* polar dissociation of an isolated AlF(OH)2 molecule to AlF(OH)⁺ and OH⁻ by electron impact: CCSD(T)//ωB97X-D3(BJ) (remark: not checked against measurements) thermodynamic threshold energy at 0 K 11.66 eV
* wurtzite AlN with Sc on 33.3% of the cation sites, (0001) film at -1% biaxial strain, one quasi-random Al32Sc16N48 cell: DFT-LDA (remark: not checked against measurements) static dielectric constant perpendicular to c at fixed strain 9.69, static dielectric constant along c at fixed strain 12.89
* initially bare Si0.5Ge0.5(100), with buckled dimers (p(2×2)), after adsorbing 16.3 F per nm², reaction HF(g) → F(surface) + 1/2 H2(g), 1.23 nm² slab cell: r2SCAN+rVV10 (remark: this method missed its lab check on metals; a rebuilt layer, which a real surface needn't reach; one random arrangement of the alloy) average reaction energy from zero to this coverage -1.55 eV
* oxygen vacancy in low-density amorphous InGaZnO4 (5.53 g/cm³), 168-atom supercell, sample 5, EF at the CBM, referenced to ½O2: HSE06 (relaxed in HSE06) (remark: a learned potential made the glass; not checked against measurements; corrected for the glass's own relaxation) ΔEf of the most stable configuration among the sites, q = +2 2.66 eV
* the gas-phase dissociative ionization e⁻ + GaH2Ph → GaHPh + H⁺ + 2 e⁻: B2GP-PLYP-D3(BJ)//ωB97X-D3(BJ) (remark: not checked against measurements) thermodynamic threshold energy at 0 K 16.97 eV
* the reaction Ir(acac)3* → Ir(CH3C(O)CC(CH3)O)(acac)2* + H* on Ir(111) precovered with 15.5 Si per nm², 1.61 nm² cell, acac: acetylacetonate: harmonic transition-state theory on RPBE//rev-vdW-DF2 log10 of the reactive uptake coefficient per gas-surface collision at T = 300 °C -33.6
* HfO2, polar orthorhombic phase (Pca21), (111)-oriented film, ε = -1% (biaxial), monodomain, x1 along the long cell axis, x3 along P referenced to fluorite: DFT-LDA (remark: not checked against measurements) C11 457 GPa, C22 428 GPa, C33 405 GPa, C23 147 GPa, C13 148 GPa, C12 190 GPa
* wurtzite ZnO, P(O) center, most favourable atomic arrangement for each defect charge: HSE06 hybrid DFT (remark: not checked against measurements) lowest eigenvalue of the elastic dipole tensor in charge state 0 (positive for lattice expansion) 10.5 eV, second-largest principal component of the elastic dipole tensor for charge state 0 (positive if the defect expands the lattice) 13.3 eV, maximum eigenvalue of the elastic dipole tensor Pij for q = 0 (positive = expansive) 13.7 eV
* gaseous Rh(dmae), name: (2-dimethylaminoethoxo)rhodium: binary-encounter-Bethe (BEB) theory on Hartree-Fock orbitals with an ωB97M-V threshold (remark: not checked against measurements; Hartree-Fock's electronic state may differ from DFT's; a ground state's spin is unsure; spin-contaminated) total electron impact ionisation cross-section at 8 eV 0.170 Å², total electron impact ionisation cross-section at 10 eV 0.676 Å², total electron impact ionisation cross-section at 12 eV 1.70 Å², total electron impact ionisation cross-section at 15 eV 3.64 Å², total electron impact ionisation cross-section at 20 eV 7.73 Å², total electron impact ionisation cross-section at 30 eV 13.9 Å²
* amorphous In-Ga-Zn oxide (In:Ga:Zn = 10:1:1), In atom (bonded to 5 O; 3.81 Å from the defect) at an O vacancy (charge +2; the missing O was bonded to 3 In; nearest metals In at 1.9 Å, In at 2.2 Å, In at 2.6 Å, In at 3.5 Å and In at 3.7 Å): HSE06 on r2SCAN geometries (remark: such values missed their lab check, which had only other elements; a learned potential made the glass; the structure isn't a minimum in HSE06; includes a lasting rearrangement of the glass; the sign means little, as η is near 1) C_Q(¹¹⁵In) -214 MHz
* gaseous GeH2Me2⁺, doublet, cation of: dimethylgermane: ωB97X-D3(BJ) lowest Hirshfeld ligand spin population ρs(CH3) 0.05, highest Hirshfeld-integrated spin density on a single methyl ligand 0.69
* Ru(0001) with a quarter monolayer of atomic oxygen adsorbed at hcp hollows in a (2×2) arrangement, C atom (in C7H9; bonded to 2 H and 2 C) of the adsorbed product of the step Ru(EtCp)2 → Ru(EtCp)* + EtCp*, 0.99 nm⁻² coverage: PBEsol ΔSCF on r2SCAN+rVV10 geometries (remark: not checked against measurements; the product may have lower forms) core-level C 1s binding-energy shift (relative to C bonded to 2 H and 2 C in gaseous Ru(EtCp)2, after adding the adsorbate-free surface's work function) -0.38 eV
* interstitial H in amorphous Ga-Zn oxide (Ga:Zn = 1:2), 156-atom sample no. 1: HISS (remark: a learned potential made the glass; the activation energy is too high, to judge by measurements) percolation barrier for migration, referenced to the deepest site, charge +1 1.35 eV
* Al2Y in Fd-3m, antisite disorder, long-range order parameter 0.01, where 1 is ordered and 0 random: DFT (PBEsol) (remark: the lattice partly rebuilt itself on relaxing; a cell changed shape, which a film might not allow) crystal density 3.71 g/cm3, relative volume difference from the pristine crystal with the same number of sites (uncertain by 0.5 percentage points or more) 7.4 %
* C in Fd-3m, no. 227, As(C) center, total spin moment of 0 μB in the +1 charge state and 1 μB in the 0 charge state: HISS (remark: such values missed their lab check) reorganisation energy λ for q = +1, starting at the q = 0 equilibrium geometry 0.26 eV, Huang-Rhys parameter for charge state +1, from the relaxed geometry of charge state 0 4.9, effective phonon energy ħΩ in charge state +1, along the +1/0 configuration coordinate 53 meV, reorganisation energy λ for q = 0, starting at the q = +1 equilibrium geometry 0.11 eV, Huang-Rhys parameter for charge state 0, from the relaxed geometry of charge state +1 3.1, effective phonon energy ħΩ in charge state 0, along the +1/0 configuration coordinate 37 meV
* aqueous cleavage of the Hf-O bond of Hf(OH)3-OZr(OH)3 (a cluster model of doped or mixed HfO2) by H3PO4, extra explicit waters: 3, etchant: 1 M, path: new group binds to the metal first: ωB97M-V/SMD//B3LYP-D4 (remark: this method missed its lab check; includes the metal's uptake of water; the metal may hold too few waters; forms with a further bridge, which can be much lower, were left out) G_rel of intermediate 3 (bond intact, new non-H2O ligand on metal, zero at separated reactants, 25 °C) -144.8 kJ/mol, Gibbs energy of the fourth intermediate relative to the separated reactants (with the bond whole and a new group other than water on the metal, 25 °C) -100.6 kJ/mol, Gibbs free energy change from the separated reactants to the product complex at 25 °C -56.2 kJ/mol
* perovskite-type SrTiO3 co-doped on the Ti sublattice with 1 Ga and 1 Ta per 8 formula units, lowest arrangement found, stress-free, space group R3, pseudocubic axes a ≤ b ≤ c: PBEsol on r2SCAN+rVV10 geometries (remark: not checked against measurements) site-averaged aa component of the O Born effective charge tensor -3.07 e, average Born dynamical charge of O along b -3.07 e, mean Z*cc(O) -3.07 e
* (10-10) 180° domain wall in wurtzite Al0.750In0.250N, zigzag IDB*, single disorder realization, 216 sites: r2SCAN+rVV10 lattice parameter a of a single domain 3.207 Å, single-domain lattice constant c 5.162 Å
* Ge substituting for one Ta atom at a depth of 4.0 Å in Al-terminated Al3Ta(110), relaxed Ge position: off-site: BEEF-vdW on rescaled rev-vdW-DF2 geometries (remark: the same calculation in rev-vdW-DF2 missed its lab check on pure metals) E_sub (Ge replacing Ta, solid Ge and Ta as references) 2.41 eV
* clean InP(110), surface P atom (bonded to 3 In, and to Ga of the adsorbate; 0.3 Å below the adsorbate-free surface's top heavy atom) beside reacted GaMe3 (split into C2H6Ga (on P) and CH3 (on In)), 0.68 nm⁻² coverage: r2SCAN ΔSCF on r2SCAN+rVV10 geometries (remark: its lab check passed, but had no case like this; other products may be lower) binding energy Eb of the phosphorus 2p3/2 level with respect to the vacuum level of the surface without adsorbates (calibrated to one measured line) 133.61 eV, P 2p3/2 relative binding energy (substrate line set to zero) 0.29 eV, P 2p3/2 CLS in the initial-state approximation, relative to the substrate peak 0.03 eV, final-state (screening) contribution to the P 2p3/2 binding energy shift from the substrate line 0.26 eV
* amorphous 2:1:2 indium-gallium-zinc oxide, O atom (bonded to 2 In, 1 Ga and 1 Zn; 2.78 Å from the defect) at an O vacancy (charge 0; the missing O was bonded to 1 In, 1 Ga and 2 Zn; nearest metals Zn at 1.5 Å, Ga at 1.7 Å, In at 1.9 Å, Zn at 2.6 Å and Zn at 3.6 Å): HSE06 on r2SCAN geometries (remark: such values missed their lab check; a learned potential made the glass) electric quadrupole coupling constant C_Q of the O-17 nucleus -3.94 MHz
* amorphous 1:1:4 indium-gallium-zinc oxide, O atom (bonded to 1 In, 1 Ga and 1 Zn; 3.14 Å from the defect) at interstitial H (charge -1; as a hydroxyl; nearest metals Zn at 2.4 Å, Zn at 2.6 Å, Zn at 2.6 Å, Ga at 2.7 Å and In at 2.7 Å): HSE06 on r2SCAN geometries (remark: such values missed their lab check; a learned potential made the glass; the structure isn't a minimum in HSE06; it may ionize in a larger cell; metals trap two of the electrons, and in HSE06 such forms are almost never as stable as charge +1) electric quadrupole coupling constant C_Q of the O-17 nucleus 5.31 MHz
* polar Pca2_1 HfO2(111) slab between the N faces of two MoN(0001) electrodes shorted together, 6 cation layers, mismatch taken up by straining the NiAs-type MoN, abrupt interfaces, no domain walls, P = 0 taken at cubic fluorite: r2SCAN+rVV10 (remark: not checked against measurements) lowest eigenvalue of the in-plane strain tensor of the electrode matched to the film (tension positive) -5.9 %, major principal strain imposed on the electrode to fit the film (positive in tension) -3.4 %
* α-ThSi2-type LaSi2, r2SCAN-optimized geometry: LAK + Boltzmann transport with a constant relaxation time (remark: the same calculation in r2SCAN missed its lab check on Hall coefficients for a constant mean free path) low-field ordinary Hall constant at 295 K for a field applied along the a direction (positive if hole-like) -1.99 ×10⁻¹⁰ m³/C, normal Hall coefficient at 295 K in a weak magnetic field parallel to c (negative for n-type conduction) 1.08 ×10⁻¹⁰ m³/C, ordinary Hall coefficient R0 in the weak-field limit at 295 K, averaged over directions (negative for electron-like carriers) -0.967 ×10⁻¹⁰ m³/C
* gas-phase reaction SnH3(tBu) → SnH3 + tBu: PBE0-D3(BJ) interatomic distance from tin to the carbon atom of the leaving ligand in the reactant 2.176 Å, total WMBO to the leaving ligand 0.85, reciprocal of the compliance constant of the bond that breaks 189 N/m, q_Bader(leaving ligand) in the reactant -0.32 e, bond snapping energy (electronic, unrelaxed fragments) 276 kJ/mol
* methylated a-SiO2 (SiOCH model) with 2.8 Si-CH3 and 1.4 OH per nm², reaction O-[C3H9Si]* + SiH2(NEt2)2 → O-SiH2(NEt2)* + [C3H9Si]NEt2 (SiH2(NEt2)2 = bis(diethylamino)silane) at a full inhibitor layer of (dimethylamino)trimethylsilane (bound by SiMe3(NMe2) + H* → SiC3H9* + C2H7N; 0.7 per nm²), in-plane cell area 1.45 nm²: optB88-vdW//r2SCAN+rVV10 (remark: not checked against measurements; one patch of a glass that a learned potential made; the slab may have a lower form) reaction energy from the separated reactants to the adsorbed products -0.81 eV, reaction energy from the separated reactants to the separated products 0.05 eV
* gas-phase dissociation ZnMe(dmae) → ZnMe + dmae, dmae: 2-dimethylaminoethoxo: B2GP-PLYP-D3(BJ)//ωB97X-D3(BJ) (remark: not checked against measurements) dissociation energy at 0 K 4.33 eV
* N substituting for O, with F added, near the a-Al2O3/a-InGaZnO4 interface, distance from interface 1 into the amorphous InGaZnO4: 6.5 Å: TASK (remark: one site in one model; a metastable level in HSE06; the glass itself may hold the carrier; includes a wider rearrangement of the stack; the same calculation in HSE06 missed its lab check) E(0/-1) − EV, with EV of amorphous InGaZnO4 1.63 eV
* polar Pca2₁ ZrO2 with cation-site fractions of 3.12% Sc and 3.12% Ta, σ = 0, Zr30ScTaO64 SQS (one configuration), monodomain, direction 1 = longest axis, direction 3 = +P defined from the fluorite structure: HSE06 hybrid DFT (remark: not checked against measurements) C44 89 GPa, C55 82 GPa, C66 121 GPa
* pristine CoSi2(111) terminated by a complete Si–Co–Si triple layer, N atom (bonded to 2 C and Hf) of intact adsorbed Hf(NMe2)4, 0.91 nm⁻² coverage: r2SCAN+rVV10 N–C bond length 1.45 Å, N–Hf bond length 2.08 Å, vertical offset Δz from the highest non-H atom of the pre-adsorption surface 3.9 Å
* H transfer from adsorbed cyclo[CH2CH2CHCHCH2CHCHCH] to the Si-terminated PtSi(011) surface (indexed with b < a < c) to form adsorbed cyclo[CH2CHCHCHCH2CHCHCH]: r2SCAN+rVV10//rev-vdW-DF2 (remark: not checked against measurements; the surface itself rearranges) reaction energy at infinite separation of the adsorbed species -0.40 eV
* a free-standing (110) film of 10 cation layers cut from rock salt (Fm-3m) MgO, at -2% biaxial strain, bare: r2SCAN+rVV10 (remark: not checked against measurements) mean nearest-neighbor cation–anion distance in cation layer 1 from the surface (two-face average) 2.022 Å, mean nearest-neighbor cation–anion distance in cation layer 2 from the surface (two-face average) 2.059 Å, mean nearest-neighbor cation–anion distance in cation layer 3 from the surface (two-face average) 2.072 Å, mean nearest-neighbor cation–anion distance in cation layer 4 from the surface (two-face average) 2.071 Å, mean nearest-neighbor cation–anion distance in cation layer 5 from the surface (two-face average) 2.071 Å